Computed values

Within transition-state theory on r²SCAN+rVV10, the reaction O-H* + HfCp(OMe)3 → O-Hf(C5H5)(OMe)2* + MeOH (HfCp(OMe)3 = (cyclopentadienyl)trimethoxohafnium) at a full inhibitor layer of bis(dimethylamino)dimethylsilane (bound by SiMe2(NMe2)2 + H* → SiC4H12N* + C2H7N; 2.1 per nm²), less one molecule per cell, on amorphous SiO2 surface with an OH density of 4.1 nm⁻² (1.45 nm² supercell, gas pressure 10 Pa) (remark: not checked against measurements; one patch of a glass that a learned potential made; the reference layer relaxed to a lower form; the slab has a lower form; with estimated vibrations) is found to have a k_B T² d ln k/dT for the reaction from the adsorbed state at 250 °C of 0.19 eV, a lg(A/s⁻¹) for the forward reaction of the adsorbed reactant, T = 250 °C of 9.1, a log10 of the first-order rate constant for reaction of the adsorbed species, in s⁻¹, at 250 °C of 7.3, a log10 k_r (reverse reaction, k_r in s⁻¹) at 250 °C of 10.1 and a log10 of the reaction probability at 250 °C of -3.6.